Q: What does r²SCAN give for AlAsO4 (space group Pbcn)?
A: The K_0 is 251 GPa.
Experimentally, AlAsO4 (trigonal, P3121) has a bulk modulus of 36 GPa.

Q: What does r²SCAN give for Zn2MnPI3 (space group Pmm2)?
A: The enthalpy of formation is -0.60 eV atom⁻¹.

Task: estimate the HSE06 result for Lu(OH)Cl2 (space group C2/m).
Answer: calculated minimum vertical gap between the valence and conduction bands 6.84 eV

Q: What does PBE give for K4BaTe3 (space group I4/mcm)?
A: The calculated band gap is 1.28 eV.

Q: What does r²SCAN give for Li3LuO3 (space group Pm-3m)?
A: The enthalpy of formation is -2.54 eV atom⁻¹.

Q: What does r²SCAN give for Mn6CoZnC2 (space group Fm-3m)?
A: The V/N is 12.2 Å^3/atom.

Q: What does r²SCAN give for LuMn4Si2 (space group P4_2/mnm)?
A: The enthalpy of formation is -0.45 eV atom⁻¹.

Q: What does r²SCAN+rVV10 give for zinc monoantimonide (space group P4/nmm)?
A: The enthalpy of formation is 0.09 eV atom⁻¹.
When ZnSb (Pbca) is measured, the formation enthalpy is -3.6 kcal/mol (298 K).

Q: What does r²SCAN+rVV10 give for Ca2Y2P3 (space group R-3m)?
A: The net spin moment is 0.00 μB per atom.

Task: estimate the the RPA on formation and cohesion (on PBEsol's orbitals) result for Li2MgZrO4 (space group P2/c).
Answer: RPA cohesive energy 5.43 eV atom⁻¹

Q: What does r²SCAN give for Sr3CaHfO6 (space group R-3c)?
A: The net spin moment is 0.00 μB per atom.

Q: What does a learned potential, which relaxed it where DFT didn't give for Y2Mn4O7 (space group C2/m)?
A: The MLIP-relaxed volume is 12.56 Å^3/atom, the formation energy after relaxation with a machine-learned potential only is -2.716 eV atom⁻¹ and the energy relative to competing phases after MLIP-only relaxation is 73 meV atom⁻¹.

Q: What does the RPA on formation and cohesion (on PBEsol's orbitals) give for PdCu2 (space group I4/mmm)?
A: The RPA cohesive energy is 3.45 eV atom⁻¹ and the RPA energy of formation ΔE_f is -0.13 eV atom⁻¹.

Task: estimate the r²SCAN result for CaMo2O7 (space group Cmme).
Answer: mass density 3.63 g cm⁻³, energy above the convex hull of competing phases 43 meV atom⁻¹ and energy of cohesion 5.76 eV atom⁻¹

Task: estimate the HSE06 result for YMoI4Br2 (space group C2).
Answer: calculated band gap 2.70 eV

Q: What does PBE give for nickel triphosphide (space group Im-3)?
A: The net spin moment is 0.00 μB per atom.

Task: estimate the PBE result for Li7Mn5As6 (space group C222).
Answer: largest atomic magnetic moment 3.73 μB, magnetisation μ_0M 0.00 T and magnitude of the spin polarisation of the Fermi-level density of states 0.0 %

Q: What does HSE06 give for GeSiP2 (space group R3m)?
A: The calculated band gap is 1.13 eV.

Q: What does r²SCAN give for Ti3Co2PdSb3 (space group Imm2)?
A: The net spin moment is 0.00 μB per atom.

Q: What does r²SCAN give for Na5TlO4 (space group Pmmn)?
A: The relative mass loss Δm/m_0 for the first O2 release step is 4.2 %.

Task: estimate the r²SCAN+U result for MnVWO6 (space group P4_2nm).
Answer: calculated band gap 0.13 eV

Task: estimate the r²SCAN+rVV10 result for vacancy-ordered double perovskite rubidium hexabromoplatinate (gap: HSE06, wavelength: 589, thickness: 500).
Answer: calculated E_P at the smallest direct gap 0.00 eV

Task: estimate the r²SCAN result for C15 HfNi2 (space group Fd-3m).
Answer: enthalpy of formation -0.46 eV atom⁻¹

Q: What does r²SCAN give for CoFeF6 (space group P2_1/c)?
A: The mass density is 3.83 g cm⁻³, the energy above the convex hull of competing phases is -4 meV atom⁻¹ and the energy of cohesion is 4.22 eV atom⁻¹.

Q: What does r²SCAN+rVV10 give for Ra3BiO3Br3 (space group R3m)?
A: The V/N is 30.3 Å^3/atom.

Task: estimate the r²SCAN result for URe3B2 (space group P6/mmm).
Answer: calculated band gap 0.00 eV

Task: estimate the r²SCAN+rVV10 result for TlLu2AgSe4 (space group R-3m).
Answer: enthalpy of formation -1.45 eV atom⁻¹

Q: What does PBE give for La3Pt2Sn3 (space group Cmcm)?
A: The net spin moment is 0.00 μB per atom.

Q: What does r²SCAN give for Li2BeSiO4 (space group C2221)?
A: The net spin moment is 0.00 μB per atom.

Q: What does r²SCAN+rVV10 give for K2Ti(BO3)2 (space group R-3m)?
A: The elastic shear modulus is 42 GPa and the Young's modulus E is 110 GPa.

Q: What does r²SCAN give for Mg4CdSeS4 (space group I-4)?
A: The calculated band gap is 3.32 eV.

Q: What does HSE06 give for CsPtP (space group P2_1/c)?
A: The calculated band gap is 0.00 eV.